Calculated properties

| Crystal | Symmetry | Case | Method | Remark | Result |
|---|---|---|---|---|---|
| indium gallium zinc oxide | P2/m | H-vacancy pair (H<sub>i</sub>–V<sub>O</sub>), an ordered alloy | HSE06 | - | metastable ε(1+/2+) − E<sub>v</sub> 1.12 eV; metastable E<sub>c</sub> − ε(1+/2+) 1.87 eV |
| hafnium orthosilicate | I4<sub>1</sub>/amd | Si monovacancy (V<sub>Si</sub>) | HSE06 | v_Si can rearrange into a lower defect | metastable ε(2−/1−) − E<sub>v</sub> 3.51 eV; metastable E<sub>c</sub> − ε(2−/1−) 3.73 eV; metastable ε(3−/2−) − E<sub>v</sub> 2.73 eV; metastable E<sub>c</sub> − ε(3−/2−) 4.51 eV |
| alpha-aluminium oxide | R-3c | Zn-C pair (Zn<sub>Al</sub>–C<sub>Al</sub>) | HSE06 | - | metastable ε(5−/4−) − E<sub>v</sub> 7.15 eV; metastable E<sub>c</sub> − ε(5−/4−) 0.95 eV |
| monoclinic HfO2 | P21/c | S on O's site | HSE06 | S_O(+8) may not be converged | metastable ε(7+/8+) − E<sub>v</sub> 1.33 eV; metastable E<sub>c</sub> − ε(7+/8+) 4.35 eV |
| c-indium sesquioxide | - | vacancy-N pair (V<sub>O</sub>–N<sub>O</sub>) | HSE06 | - | metastable ε(2+/3+) − E<sub>v</sub> 0.96 eV; metastable E<sub>c</sub> − ε(2+/3+) 1.65 eV; metastable ε(1+/2+) − E<sub>v</sub> 0.93 eV; metastable E<sub>c</sub> − ε(1+/2+) 1.67 eV |
| hexagonal lanthanum(III) oxide | - | O interstitial (O<sub>i</sub>) | r2SCAN | the host may rearrange around O_i(+2) | metastable ε(1+/2+) − E<sub>v</sub> 0.08 eV |
| alpha-quartz silicon dioxide | - | O-C pair (O<sub>i</sub>–C<sub>Si</sub>) | r2SCAN | C_Si–O_i(-2) is lower with its parts further apart | metastable ε(2−/1−) − E<sub>v</sub> 3.87 eV |
| beta-gallia | - | O-Sn pair (O<sub>i</sub>–Sn<sub>Ga</sub>) | r2SCAN | Sn_Ga–O_i(+1) is lower with its parts further apart | metastable ε(0/1+) − E<sub>v</sub> 1.68 eV |
| zinc-blende cadmium(II) telluride | - | vacancy-P pair (V<sub>Cd</sub>–P<sub>Te</sub>) | HSE06 | the host may rearrange around P_Te–v_Cd(0); the host may rearrange around P_Te–v_Cd(-1); P_Te–v_Cd can rearrange into a lower defect | metastable ε(1−/0) − E<sub>v</sub> 0.49 eV; metastable E<sub>c</sub> − ε(1−/0) 1.02 eV |
| zinc-blende GaAs | F-43m | O on As's site next to Te on As's site | HSE06 | the host may rearrange around O_As–Te_As(0) | metastable ε(0/1+) − E<sub>v</sub> 0.13 eV; metastable E<sub>c</sub> − ε(0/1+) 1.22 eV |
| wurtzite beryllia | - | vacancy-Li pair (V<sub>O</sub>–Li<sub>Be</sub>) | HSE06 | - | metastable ε(2−/1−) − E<sub>v</sub> 9.27 eV; metastable E<sub>c</sub> − ε(2−/1−) 0.31 eV |
| hafnium zirconate | Pc | W-Mg pair (W<sub>Hf</sub>–Mg<sub>Hf</sub>), an ordered alloy | HSE06 | - | metastable ε(4−/3−) − E<sub>v</sub> 5.32 eV; metastable E<sub>c</sub> − ε(4−/3−) 0.26 eV |
| sinoite (disilicon dinitride oxide) | - | vacancy-Al pair (V<sub>N</sub>–Al<sub>Si</sub>) | HSE06 | Al_Si–v_N(+2) can rearrange into a lower defect; Al_Si–v_N can rearrange into a lower defect | metastable ε(1+/2+) − E<sub>v</sub> 1.36 eV; metastable E<sub>c</sub> − ε(1+/2+) 5.25 eV |
| ZnTe | F-43m | P on Te's site next to a vacancy of Te | HSE06 | P_Te–v_Te can rearrange into a lower defect | metastable ε(0/1+) − E<sub>v</sub> 1.80 eV; metastable E<sub>c</sub> − ε(0/1+) 0.43 eV |
| monoclinic ZrO2 | P21/c | Hf on Zr's site next to a vacancy of Zr | HSE06 | the host may rearrange around Hf_Zr–v_Zr(-1); Hf_Zr–v_Zr can rearrange into a lower defect | metastable ε(2−/1−) − E<sub>v</sub> 2.11 eV; metastable E<sub>c</sub> − ε(2−/1−) 3.10 eV |
| rutile germanium oxide | P4<sub>2</sub>/mnm | H-As pair (H<sub>i</sub>–As<sub>Ge</sub>) | HSE06 | - | metastable ε(1+/2+) − E<sub>v</sub> 3.26 eV; metastable E<sub>c</sub> − ε(1+/2+) 0.48 eV; metastable ε(0/1+) − E<sub>v</sub> 2.73 eV; metastable E<sub>c</sub> − ε(0/1+) 1.01 eV |
| wurtzite aluminium nitride | P6<sub>3</sub>mc | H-vacancy pair (H<sub>i</sub>–V<sub>N</sub>) | r2SCAN | the atom fills the vacancy | metastable ε(1+/2+) − E<sub>v</sub> 2.81 eV |
| wurtzite gallium(III) nitride | - | P-Cd pair (P<sub>N</sub>–Cd<sub>Ga</sub>) | r2SCAN | Cd_Ga–P_N can rearrange into a lower defect | metastable ε(0/1+) − E<sub>v</sub> 0.00 eV |
| rutile stannic oxide | P4<sub>2</sub>/mnm | oxygen divacancy (V<sub>O</sub>–V<sub>O</sub>) | HSE06 | v_O–v_O(+4) may not be converged | metastable ε(3+/4+) − E<sub>v</sub> 1.67 eV; metastable E<sub>c</sub> − ε(3+/4+) 1.17 eV |
| cuprite dicopper oxide | - | Na-Mg pair (Na<sub>Cu</sub>–Mg<sub>Cu</sub>) | r2SCAN | the host may rearrange around Mg_Cu–Na_Cu(0); the host may rearrange around Mg_Cu–Na_Cu(-1) | metastable ε(1−/0) − E<sub>v</sub> 0.62 eV |
| 3C-gallium(III) phosphide | - | vacancy-Cd pair (V<sub>Ga</sub>–Cd<sub>Ga</sub>) | r2SCAN | Cd_Ga–v_Ga can rearrange into a lower defect | metastable ε(2−/1−) − E<sub>v</sub> 0.56 eV |
| beta-trisilicon tetranitride | - | Si-B pair (Si<sub>N</sub>–B<sub>Si</sub>) | HSE06 | B_Si–Si_N(-2) can rearrange into a lower defect; B_Si–Si_N can rearrange into a lower defect | metastable ε(2−/1−) − E<sub>v</sub> 3.72 eV; metastable E<sub>c</sub> − ε(2−/1−) 2.06 eV |
| zircon-type ZrSiO<sub>4</sub> | - | P-Al pair (P<sub>Si</sub>–Al<sub>Si</sub>) | HSE06 | - | metastable ε(1−/0) − E<sub>v</sub> 6.14 eV; metastable E<sub>c</sub> − ε(1−/0) 0.31 eV; metastable ε(2−/1−) − E<sub>v</sub> 5.50 eV; metastable E<sub>c</sub> − ε(2−/1−) 0.95 eV |
| 4H-SiC | P63mc | P on C's site next to P on Si's site | HSE06 | - | metastable ε(1+/2+) − E<sub>v</sub> 2.47 eV; metastable E<sub>c</sub> − ε(1+/2+) 0.67 eV; metastable ε(0/1+) − E<sub>v</sub> 2.46 eV; metastable E<sub>c</sub> − ε(0/1+) 0.68 eV |